Computed values

Task: estimate the LDA result for a two-dimensional (2D) nanosheet of Cl2Mg (+0.5% in-plane biaxial strain) (remark: without LO-TO splitting).
Answer: highest Γ-point phonon frequency 403 cm-1